## monoclinic Ag2HgSiSeS3 in Cm
the Wannier-Mott model (on r²SCAN's masses and permittivity) results
Wannier–Mott exciton Rydberg energy Ry*: 0.032 eV
effective Bohr radius of the Mott-Wannier exciton: 31.6 Å